| formula | space group | case | functional | result |
|---|---|---|---|---|
| W4IrPt3 | Fmm2, No. 42 | uniaxially strained by -1.6% along [010] | r2SCAN | density of states within about 0.2 eV of the Fermi level 0.482 states/eV per atom; energy relative to the unstrained cell 7.164 meV/atom; uniaxial stress, positive in tension -9.399 GPa |
| Hf4BP3 | Pm-3m | - | PBEsol | density of states within about 0.2 eV of the Fermi level 0.334 states/eV per atom; shear modulus (Hill average) 96.42 GPa; Young's modulus (Hill average) 241.9 GPa; elastic constant C11 407.0 GPa; elastic constant C12 43.08 GPa; elastic constant C44 61.21 GPa |
| BaCuZn2 | Cmcm | +1.5% uniaxial strain along [100], other dimensions held | r2SCAN | density of states within about 0.2 eV of the Fermi level 0.480 states/eV per atom; energy relative to the unstrained cell 1.571 meV/atom; uniaxial stress, positive in tension 1.288 GPa |
| CrRh4NiGa2 | P4/mmm, No. 123 | - | TASK | density of states within about 0.2 eV of the Fermi level 0.999 states/eV per atom; spin polarisation near the Fermi level -5.65 %; largest spin moment on one atom 3.304 μB |